First-principles data

triclinic TmWO4Cl (space group P-1, No. 2) by DFT (r2SCAN) -> volume 17 Å³/atom
MgHF (space group Pmn21) by DFT (r2SCAN) -> volume 11 Å³/atom
Tl2In3GaI6 (space group C2/m) by r²SCAN+rVV10 -> volume 40 Å³/atom
monoclinic TlMn3Se5 (space group C2/m, No. 12) by DFT (r2SCAN) -> volume 23 Å³/atom
rhombohedral Y8SiSe3S3 (space group R-3m, No. 166) by DFT (r2SCAN) -> volume 24 Å³/atom
monoclinic HfTi2Se4 (space group C2/m, No. 12) by DFT (r2SCAN) -> volume 21 Å³/atom
cubic SrEuTcH6 (space group F-43m, No. 216) by DFT (r2SCAN) -> volume 12 Å³/atom
monoclinic Ba2CaNpS6 (space group P21/c, No. 14) by r²SCAN+rVV10 -> volume 27 Å³/atom
BaCu2BS4 (space group I-42m) by DFT (r2SCAN) -> volume 19 Å³/atom
orthorhombic ZrTiCo (space group Imma, No. 74) by DFT (r2SCAN) -> volume 16 Å³/atom
orthorhombic WFe4Ge (space group Imma, No. 74) by DFT (r2SCAN) -> volume 13 Å³/atom
Rb8Sb2Po (space group Immm) by r²SCAN+rVV10 -> volume 45 Å³/atom
rhombohedral AgNiTe2 (space group R-3m, No. 166) by DFT (r2SCAN) -> volume 22 Å³/atom
tetragonal ScMgZrTi (space group P4mm, No. 99) by DFT (r2SCAN) -> volume 22 Å³/atom
tetragonal Ti8Bi9 (space group P4/nmm, No. 129) by DFT (r2SCAN) -> volume 23 Å³/atom
monoclinic KH2Cl3 (space group C2/c, No. 15) by DFT (r2SCAN) -> volume 22 Å³/atom